Computed values

A strontium–hydrogen defect pair (Sr_Hf–H_i) in monoclinic HfO2 (charge 0, spin 1/2, about C1 symmetry, nucleus: Sr with 7 O at 2.30 to 2.49 Å and 1 H at 2.75 Å, part of the defect, 2.36 Å from the atom with the most spin) was studied in PBEsol on HSE06 geometries (remark: this charge is never the stable one; the sign means little, as η is near 1), where its quadrupole coupling eQVzz/h of ⁸⁷Sr equals -76.2 MHz.